Calculated properties

At the PBEsol on r²SCAN geometries level, an extra zinc atom in fluorosilicate glass (SiOF) with F content of 7% (E_F at midgap) (remark: not checked against measurements; the glass is a bond-switching model; no lower charge was tried) shows an energetically favoured charge state of 0.00 e. According to PBEsol on r²SCAN geometries, an extra Co atom in amorphous Al2O3 (Fermi level at mid-gap) (remark: not checked against measurements; a learned potential made the glass) has an energetically favoured charge state of 2 e.